Computed values

LDA run on AlNi (space group R-3m, #166) (remark: doubtful: it includes the strain energy of another functional's geometry) finished: formation energy = -0.43 eV/atom; vs experimental value: AlNi (CsCl type, Pm-3m): formation enthalpy = -28.3 kcal/mol (298 K)
GLLB-SC run on GaSbSe (space group Cm, #8), at 2 gigapascals finished: electron effective mass = 0.55 m₀
optPBE-vdW run on VZr2S4Se2 (space group P3m1, #156) finished: density of electronic states g(E) within roughly 0.2 eV on either side of the Fermi level = 0.346 states/eV per atom, near-EF spin polarization = -6.97 %, largest single-site spin moment (m_max) = 1.007 μ_B
r2SCAN run on UCdO4 (space group Cmmm), +2.4% uniaxial strain along [001] finished: maximum distance from U to its first-shell neighbors = 2.201 angstrom, average strain perpendicular to the loading direction = -0.997 %
optPBE-vdW run on BiCrS2 (space group R-3m, #166) finished: net magnetic moment μ = 0.00 Bohr magnetons per atom
PBEsol run on Sn2Ru4LuLa3 (space group Amm2, #38) finished: crystallographic density Dx = 9.399 g/cc, average nearest-neighbor distance = 2.705 angstrom, lattice constant a = 4.377 angstrom, b = 10.01 angstrom, unit cell dimension c = 9.945 angstrom, average distance from the Ru site to the atoms in its nearest-neighbour shell = 2.887 angstrom
evGW0@r²SCAN run on ordered Sr0.5Ca0.5ZrO3 (space group P4/mmm, #123) finished: theoretical direct gap Eg,dir = 5.503 eV, median optical transition energy = 10.40 eV
r2SCAN run on GaB2P2Sb (space group P3m1) finished: lattice constant a = 3.599 angstrom, unit cell dimension c = 8.906 angstrom, crystallographic density Dx = 4.572 g/cc, average nearest-neighbor distance = 2.122 angstrom